Calculated properties

SnGe2O6(001) surface (C2/c) (slab thickness = 10.6 Å) was studied in DFT-LDA (remark: doubtful: it includes the strain energy of another functional's geometry), where its surface energy per unit area equals 1.5 J/m^2.
The (0001) face of CoTiO3 (cobalt metatitanate) (R-3) (slab thickness = 9.2 Å) was studied in rigid-ion Morse (force field), where its surface energy per unit area equals 1.0 J/m^2.
Within DFT (PBEsol), TaMnSi4(100) surface (C2/m) (slab thickness = 11.7 Å) (remark: doubtful: it includes the strain energy of another functional's geometry) is found to have a surface energy per unit area of 1.8 J/m^2.
In2GaSb3(100) surface (Imm2) (slab thickness = 9.0 Å) was studied in r2SCAN meta-GGA, where its surface energy per unit area equals 0.5 J/m^2.
The (0001) face of Lu (lutecium) (P63/mmc) (slab thickness = 16.1 Å) was studied in DFT (PBEsol), where its surface energy per unit area equals 1.3 J/m^2.
HfZr5N6(100) surface (C2/m) (slab thickness = 13.8 Å) was studied in DFT (PBE), where its surface energy per unit area equals 1.4 J/m^2.
CoNiGeSi(001) surface (P21) (slab thickness = 13.6 Å) was studied in DFT (PBE) (remark: doubtful: it includes the strain energy of another functional's geometry), where its surface energy per unit area equals 1.0 J/m^2.
Within MACE-MPA-0 (machine-learned potential), the (001) face of AlTaO4 (aluminium tantalate) (C2/m) (slab thickness = 12.3 Å) is found to have a surface energy per unit area of 0.8 J/m^2.
PbCaH4(100) surface (Pmn21) (slab thickness = 9.0 Å) was studied in PET-OMAD-S (machine-learned potential), where its surface energy per unit area equals 0.3 J/m^2.
Within PET-OMat-S (machine-learned potential), CrB-type YbSi(001) surface (slab thickness = 15.3 Å) is found to have a surface energy per unit area of 1.2 J/m^2.
Within DFT-LDA, the (110) surface of Pt2GeSi (Pmc21) (9.3 Å film) is found to have a surface energy per unit area of 1.2 J/m^2.
Within r2SCAN+rVV10, SrZrO2(11-20) surface (R3m) (slab thickness = 7.3 Å) (remark: doubtful: it includes the strain energy of another functional's geometry) is found to have a surface energy per unit area of 0.6 J/m^2.
cubic aluminium arsenide(110) surface (slab thickness = 4.1 Å) was studied in PBEsol+D3(BJ)-ATM, where its surface energy per unit area equals 0.9 J/m^2.
hcp metallic rhodium(11-20) surface (slab thickness = 8.2 Å) was studied in MEAM (force field), where its surface energy per unit area equals 2.9 J/m^2.
K2PtH4(100) surface (I4/mmm) (slab thickness = 11.4 Å) was studied in DFT (PBEsol), where its surface energy per unit area equals 0.2 J/m^2.
The (010) surface of In4AlP3Sb2 (Cm) (8.5 Å film) was studied in DFT (PBEsol), where its surface energy per unit area equals 0.5 J/m^2.